Calculations on CaLa₂N₂ in Immm with r2SCAN yield a reflectance at 450 nm of 23 %, a reflectance at 550 nm of 16 %, a reflectance at 633 nm of 21 % and a reflectance at 650 nm of 24 %.